First-principles data

Task: estimate the vdW-DF2 result for Ir3Co (C2/m) (120° spin-spiral state).
Answer: N(E) within ~0.4 eV of EF 1.407 states/eV per atom and largest local magnetic moment (spin contribution) 1.333 Bohr magnetons

Q: What does PBEsol give for AgPSe (Pnma) ((001) biaxial strain, ε = +0.8%)?
A: The N(E) within ~0.4 eV of EF is 0.174 states/eV per atom, the strain energy per atom is 0.550 meV atom⁻¹ and the average in-plane stress (tensile positive) is 0.529 GPa.

Q: What does HSE06 give for MnSnSe4 (P2/m) (90° spin-spiral state)?
A: The N(E) within ~0.4 eV of EF is 0.175 states/eV per atom and the largest local magnetic moment (spin contribution) is 3.694 Bohr magnetons.

Q: What does r²SCAN+rVV10 give for PbAsSe (Pnna)?
A: The N(E) within ~0.4 eV of EF is 0.375 states/eV per atom.

Task: estimate the PBEsol result for In3Al2GaN5As (Cm) (-1.5% uniaxial strain along [010]).
Answer: N(E) within ~0.4 eV of EF 0.100 states/eV per atom, strain energy per atom 1.736 meV atom⁻¹ and σ_uniaxial (tensile > 0) -2.352 GPa

Task: estimate the AM05 result for Ta5W3N6 (C2/m).
Answer: N(E) within ~0.4 eV of EF 0.393 states/eV per atom

Task: estimate the r2SCAN result for ordered Cu5Al0.5In0.5 (P-62m) ((0001) biaxial strain, ε = -2%).
Answer: N(E) within ~0.4 eV of EF 0.267 states/eV per atom, strain energy per atom 10.15 meV atom⁻¹ and average in-plane stress (tensile positive) -6.809 GPa

Q: What does PBEsol give for La3Ni2N6 (I4/mmm) (remark: not the ground state; doubtful)?
A: The N(E) within ~0.4 eV of EF is 0.904 states/eV per atom.